{"compound": "cubic MnRh2Ga", "space_group": "Fm-3m", "system": "uniaxial strain ε = -1.5% along [001]", "method": "r2SCAN+rVV10", "calculated band gap [eV]": 0.0}